Calculated properties

r2SCAN ΔSCF predicts that a metal with a share of the trapped electrons at interstitial H (charge -1; with two electrons trapped on metals) in amorphous form of InGaZnO$_{4}$ (remark: not checked against measurements; a learned potential made the glass; without the cell's charged background, about 0.2 eV higher per unit of positive charge; some sites may ionize in a larger cell; some sites aren't minima in HSE06; most sites include a lasting rearrangement of the glass; most sites are probably less stable than at charge +1) has a core-level Zn 2p binding-energy shift (relative to its element's mean in the defect-free film, mean over 24 sites where that is Zn) of -0.10 eV, a core-level Zn 2p binding-energy shift (relative to its element's mean in the defect-free film, lowest of 24 sites where that is Zn) of -0.87 eV, a core-level Zn 2p binding-energy shift (relative to its element's mean in the defect-free film, highest of 24 sites where that is Zn) of 0.35 eV and a core-level Zn 2p binding-energy shift (relative to its element's mean in the defect-free film, mean over the 20 sites where it's bonded to 3 O) of -0.14 eV.
RPBE on r2SCAN geometries gives interstitial zirconium diffusion in Ta$_{5}$N$_{6}$ in P6$_{3}$/mcm (remark: not checked against measurements; a lower path may be missing; may be a little too low, as the path may rely on the cell's periodic images) a migration barrier (along [001]) of 6.21 eV, a upper bound on the migration barrier (in all three dimensions) of 6.62 eV, a solution energy at the highest saddle (against bulk Zr) of 6.47 eV and a migration barrier as a true interstitial, never resting on a host atom's site of 14.33 eV.
RPBE on rescaled r2SCAN geometries gives Br trapped at a vacancy of V in vanadium disilicide (VSi$_{2}$) in P6$_{2}$22 (remark: not checked against measurements; the lowest interstitial has a host atom off its site, which may take a high barrier to reach; in the undisturbed crystal it would dissolve less, bind to vacancies much more strongly and perhaps move faster) a log10 of the vacancies per host atom needed to trap half of the Br (100 °C) of -51.8, a log10 of the vacancies per host atom needed to trap half of the Br (400 °C) of -28.9 and a log10 of the vacancies per host atom needed to trap half of the Br (800 °C) of -18.3.
RPBE on rescaled r2SCAN geometries gives a free-standing 1.4 nm thick (11-20) film of Ni2Al3 in P-3m1 (7 atomic layers, 300 K, current along [1-100]) (remark: not checked against measurements) a ballistic conductance per width of 10.6 G₀/nm, a ballistic conductance per cross-sectional area of 0.579 ×10¹⁵ S/m², a ratio to the bulk's ballistic conductance per area of 0.991 and a ratio to the bulk's conductivity (at the same constant relaxation time) of 0.680.
r2SCAN+rVV10 gives a shorted capacitor of polar (Pca21) Hf0.5Zr0.5O2 (001) between RuAl(110) electrodes (8 cation planes thick, ordered alloy, CsCl-type RuAl strained to fit the film, abrupt single-domain model, polarization counted from cubic fluorite, with 1/2 N added for each outermost cation at its top interface, at the top electrode) (remark: this method missed its lab check; includes any change in the interface's bonding) a change in the electron barrier on polarization switching (pointing away from the electrode minus toward it) of 0.37 eV and an effective screening length of 0.031 Å.
RPA@PBEsol//r2SCAN+rVV10 predicts that the reaction O(surface) + H2S(g) → S(surface) + H2O(g) on initially bare rutile SnO2(110), after replacing 4.7 O per nm² by S (1.29 nm² cell) (remark: not checked against measurements; sensitive to the slab's thickness) has a mean reaction energy (from zero up to this coverage) of -0.52 eV.
DD-RSH-CAM gives magnesium-site gold in rutile magnesium fluoride in P4$_{2}$/mnm (remark: this method missed its lab check on levels) a zero phonon line (electron capture at charge +1) of 8.40 eV, a relaxation energy (electron capture at charge +1) of 2.33 eV, a mean phonon energy (electron capture at charge +1) of 67 meV, a lower bound on the Huang Rhys factor (electron capture at charge +1) of 34.6, a classical barrier to nonradiative capture (electron capture at charge +1) of 3.94 eV and an emission peak if radiative (electron capture at charge +1) of 6.06 eV.
PBEsol on rescaled r2SCAN geometries gives Cl trapped at a vacancy of Ta in tantalum diboride (TaB$_{2}$) in P6/mmm (Cl next to 10 B and 2 Ta, including the vacancy's formation, Cl taken from HCl with release of H2, removed Ta referred to the pure element) (remark: not checked against measurements; the real crystal is probably full of vacancies, unlike this ideal one) a solution energy (without zero-point energy) of 7.65 eV and a solution energy (with zero-point energy from r2SCAN) of 7.65 eV.
HSE06 predicts that oxygen-site nitrogen next to zirconium-site tantalum in monoclinic zirconium dioxide in P2$_{1}$/c (in its lowest form at each charge) (remark: the supercell may bias an open shell's anisotropy; its two charges lie on unlike sites or axes; not checked against measurements) has a transition level above the valence band top at a hydrostatic volume change of -1.5% (0/-1) of 5.032 eV, a transition level above the valence band top at a hydrostatic volume change of +1.5% (0/-1) of 4.938 eV, a transition level above the valence band top at -2% biaxial strain in the (001) plane (0/-1) of 5.145 eV, a transition level above the valence band top at +2% biaxial strain in the (001) plane (0/-1) of 4.861 eV, a transition level above the valence band top at -1% strain under uniaxial stress along [100] (0/-1) of 5.024 eV and a transition level above the valence band top at +1% strain under uniaxial stress along [100] (0/-1) of 4.928 eV.
binary-encounter-Bethe (BEB) theory on G0W0 levels//ωB97X-D3(BJ) gives gaseous TiMe2 (name: dimethyltitanium) (remark: not checked against measurements) a total electron-impact ionization cross section at 50 eV of 11.7 Å², a total electron-impact ionization cross section at 70 eV of 12.1 Å², a total electron-impact ionization cross section at 100 eV of 11.6 Å², a total electron-impact ionization cross section at 200 eV of 9.05 Å², a total electron-impact ionization cross section at 500 eV of 5.28 Å² and a total electron-impact ionization cross section at 1000 eV of 3.19 Å².
rev-vdW-DF2 gives a bilayer of GaSe-type GaInSe2 (Se-In-Ga-Se from the bottom) on SnSe2 midway between AbC AbbA and AbC BccB stacking (sites lettered from the bottom, anions in capitals, strained to a common lattice) (remark: not checked against measurements; sensitive to the choice of valence shells) an energy relative to AbC AbbA stacking of 22.21 meV per unit cell and an interlayer spacing between the facing atomic planes of 3.160 Å.
r2SCAN+rVV10 gives an unsupported (010) nanosheet comprising 5 cationic layers of m-HfO$_{2}$ (P21/c) (bare) (remark: not checked against measurements; the k-mesh can miss a band edge) an electron affinity (from the bulk band edge, mean of both faces) of 3.68 eV.
binary-encounter-Bethe (BEB) theory on G0W0 levels//ωB97X-D3(BJ) gives gaseous WF6(NHMe2) (name: (dimethylamine)hexafluorotungsten) (remark: not checked against measurements) an electron-impact ionization rate coefficient (Maxwellian electrons, kT = 2 eV) of 8.2e-17 m³/s, an electron-impact ionization rate coefficient (Maxwellian electrons, kT = 3 eV) of 1.2e-15 m³/s, an electron-impact ionization rate coefficient (Maxwellian electrons, kT = 5 eV) of 1.2e-14 m³/s and an electron-impact ionization rate coefficient (Maxwellian electrons, kT = 10 eV) of 9e-14 m³/s.
HSE06 predicts that vanadium (V, which isn't a vacancy) on Si's site in 4H-SiC in P63mc (4H polytype, charge 0, spin 1/2, on the quasi-cubic site of Si, about Cs symmetry, nucleus: Si with 4 C at 1.88 to 1.90 Å, 3.13 Å from the atom with the most spin) (remark: the isotropic part lacks core polarization) has an isotropic ²⁹Si hyperfine coupling a of -1.18 MHz and an axial ²⁹Si hyperfine coupling b (A∥ = a + 2b) of -0.41 MHz.
ωB97M-V//r2SCAN+rVV10 predicts that the ligand transfer F* + AlCl(CH3)2 → CH3* + AlFCl(CH3), which hands CH3 to the added Zn atom (originally bonded to 5 F) on ZnF$_{2}$(110) with a single ZnF$_{2}$ unit added (1.65 nm² cell) (remark: not checked against measurements) has an adsorption energy before reaction (negative if bound) of -2.28 eV.
HSE06 on r2SCAN geometries predicts that a Ga atom (bonded to 4 O at 1.80 to 1.91 Å) (the 2nd highest in coupling of 3 such) in amorphous InGaO_x (In/Ga = 1/2) (defect-free, quenched sample 7) (remark: such values missed their lab check; a learned potential made the glass) has a quadrupole coupling C_Q of ⁷¹Ga of 16.0 MHz.
rev-vdW-DF2 predicts that the transition state for diffusion of P into the Si-terminated IrSi(011) surface (axes b < a < c, 1.3 P atoms/nm², between its most stable site on the surface and that up to 2.15 Å deep) (remark: the saddle leads to a state with a displaced host atom) has a largest displacement of a host atom of 2.10 Å and a strain energy of the host lattice of 4.39 eV.
DD-RSH-CAM predicts that germanium-site silicon in Ge$_{4}$SeS$_{3}$ in P$\bar{1}$ (an ordered alloy, on the 2i site with 3 S neighbours at a mean 2.44 Å) (remark: a charge may not be stable) has a highest stable charge of 1 e and a lowest stable charge of 0.00 e.
rev-vdW-DF2 + harmonic transition-state theory predicts that F penetration into Mo(111) (the most weakly bound atom of an adsorbed layer of 5.8 F atoms/nm² (3 per cell), with the others left on the surface, from its most stable site up to 2.15 Å deep to that 2.15 to 4.3 Å deep) (remark: not checked against measurements) has a log10 of the rate constant in s⁻¹ (200 °C) of 8.4, a log10 of the rate constant in s⁻¹ (300 °C) of 9.2 and a log10 of the rate constant in s⁻¹ (400 °C) of 9.7.
r2SCAN with HSE06 band edges gives the potassium interstitial in zinc-blende ZnS (remark: a lower state may be missing; a further charge may be stable) a highest stable charge of 1 e and a lowest stable charge of 0.00 e.
r2SCAN on HSE06 geometries predicts that oxygen-site nitrogen next to the hydrogen interstitial in rock-salt magnesium oxide (charge +1, spin 1/2, about Cs symmetry, nucleus: O with 6 Mg at 2.10 to 2.16 Å and 1 H at 2.15 Å, 2.91 Å from the atom with the most spin, mean of 2 alike) (remark: in a test radical the isotropic part was over 25% off the all-electron value) has an isotropic ¹⁷O hyperfine coupling a of -3.72 MHz and an axial ¹⁷O hyperfine coupling b (A∥ = a + 2b) of -4.78 MHz.
r2SCAN gives Ag on Nb's site in Nb4N3 in I4/mmm (the lowest of the inequivalent sites) a Bader charge of Ag of 0.03 e, a magnetic moment of Ag of 0 μB, a relaxation volume of 3.2 Å³, a shortest Ag-N distance of 2.39 Å and a shortest Ag-Nb distance of 2.74 Å.
r2SCAN gives an In atom (bonded to 5 O at 2.04 to 2.15 Å) in a-In–Ga–Zn–O with cation ratio In:Ga:Zn = 10:1:1 (defect-free, quenched sample 5) (remark: such values missed their lab check, which had only other elements; a learned potential made the glass) a quadrupole coupling C_Q of ¹¹⁵In of 167 MHz and a field-gradient asymmetry η of 0.25.
harmonic transition-state theory on RPBE//rev-vdW-DF2 predicts that the loss of one H atom from adsorbed (CH$_{3}$)$_{3}$CNH$_{2}$ to the Ru(0001) surface, leaving CH$_{3}$C(CH$_{2}$)(CH$_{3}$)NH$_{2}$* and H*, at a chlorine precoverage of 5.9 atoms per nm² (1.02 nm² cell) (remark: may be too fast, as any rise to the separated fragments isn't counted) has a log10 of the forward rate constant in s⁻¹ (200 °C) of -0.1, a log10 of the forward rate constant in s⁻¹ (300 °C) of 2.0 and a log10 of the forward rate constant in s⁻¹ (400 °C) of 3.5.
binary-encounter-Bethe (BEB) theory on G0W0 levels//ωB97X-D3(BJ) predicts that gaseous SiMe(OEt)2 (name: diethoxo(methyl)silicon) (remark: this method missed its lab check) has a peak total electron-impact ionization cross section of 21.6 Å².
r2SCAN on HSE06 geometries gives titanium-site cadmium in tetragonal STO in I4/mcm (charge -1, spin 1/2, about C1 symmetry, nucleus: O with 1 Ti at 1.81 Å, 1 Cd at 2.14 Å and 4 Sr at 2.58 to 3.04 Å, 5.01 Å from the atom with the most spin) (remark: this charge is never the stable one; some of the distortion may be the host's own) a quadrupole coupling eQVzz/h of ¹⁷O of -1.57 MHz and a net spin on the atom (in its Voronoi cell) of 0.017 electrons.
HISS gives the (V_O + H) complex near the interface of an amorphous Al$_{2}$O$_{3}$ layer on SnO(001) (2.7 Å into the SnO from interface 1) (remark: one site in one model; not checked against measurements) a binding energy (positive if bound) relative to a free H atom (charge 0 before and after) of 1.84 eV.
r2SCAN gives a C dangling bond (backed by three Si) with B in place of the C near the interface of SiO2 on the polar faces of 4H-SiC (1.0 Å into the 4H-SiC from interface 2, the C face, (000-1), of 4H-SiC against SiO2) (remark: one site in one model; shallow levels aren't counted) a stable charge with the Fermi level at the VBM of 4H-SiC of 1 e and a stable charge with the Fermi level at the CBM of 4H-SiC of -1 e.
HSE06 predicts that gallium-site scandium next to a missing nitrogen atom in hexagonal gallium nitride (charge +2, spin 1/2, about Cs symmetry, nucleus: Ga with 3 N at 1.88 to 1.89 Å, 3.35 Å from the atom with the most spin) has a quadrupole coupling eQVzz/h of ⁶⁹Ga of 92.0 MHz, a field-gradient asymmetry η of 0.06, a net spin on the atom (in its Voronoi cell) of 0.120 electrons, a net s spin on the atom (in its PAW sphere) of -0.001 electrons, a net p spin on the atom (in its PAW sphere) of 0.024 electrons and a net d spin on the atom (in its PAW sphere) of 0.008 electrons.
PBEsol on r2SCAN geometries predicts that the osmium interstitial in nickel monosilicide (NiSi) in Pnma (remark: not checked against measurements; it pushes an atom of Ni off its site) has a solution energy (against bulk Os) of 1.34 eV.
PBEsol gives the band of the O-H stretch of weakly hydrogen-bonded OH bonded to Si (one mode per cell) at the reacting site before the step O-MoCl4* + SiH4 → O-MoHCl3* + SiH3Cl (earlier: MoCl5 binds at O-H and loses Cl as HCl) on alpha-cristobalite SiO$_{2}$ (101) surface carrying 4.9 × 10¹⁴ single silanols/cm² (1.6 nm² cell) (remark: not checked against measurements) an infrared intensity (per cell, field normal to the surface) of 210 km/mol.
HSE06 on r2SCAN geometries predicts that an In atom (bonded to 5 O at 2.06 to 2.47 Å) in amorphous InGaO_x (In/Ga = 2/1) (defect-free, quenched sample 3) (remark: such values missed their lab check, which had only other elements; a learned potential made the glass) has a quadrupole coupling C_Q of ¹¹⁵In of 358 MHz.